CaCu2Zn2B [P4/mmm] by OFR2 -> formation energy from the elements -0.07 eV/atom
GaAlP2 [P-4m2] by r²SCAN -> energy difference ΔE with respect to the R3m phase 1.05 meV atom⁻¹
TaNb2MoP4 [Pmm2] by r²SCAN -> V/N 15.5 Å³ per atom
La2Rh [R-3m] by optB88-vdW -> DOS near E_F (about ±0.2 eV) 1.089 states/eV per atom, avg. Fermi velocity v_F 3.459 10⁵ m/s
K2Li3I5 [C2/m], +3.6% shear strain between [001] and [010] by r²SCAN -> calculated lowest direct bandgap 4.637 eV
In2S2BrI [Cm] by SCAN+rVV10 -> V/N 30.3 Å³ per atom
Ca2In4SO7 [R3m] by r²SCAN -> formation energy from the elements -2.07 eV/atom
HfCuPtPd [Pmmm] by GGA-PBEsol -> electrical resistivity at 300 K 34.9 micro-ohm cm
Ir2Ga3 [P-3m1] by vdW-DF-C09 -> formation energy from the elements -0.30 eV/atom
RbKGaF5 [Pmmm] by PET-MAD-S 1.6 (machine-learned potential) -> isotropic shear modulus μ (Hill approximation) 16.26 GPa, VRH Young's modulus 41.28 GPa, Poisson's ratio (Voigt–Reuss–Hill average) 0.269, longitudinal acoustic velocity (polycrystalline average) 3.900 km/s, polycrystalline shear wave velocity 2.192 km/s, θ_D^el 278.4 K
AgSbO2 [C2/c], on the lattice of NaSbO2 by r²SCAN+D4 -> ε_s 19.6
Y3AlN [Pm-3m], -1.6% equibiaxial strain in (111) by HSE -> calculated VBM–CBM gap 0.00 eV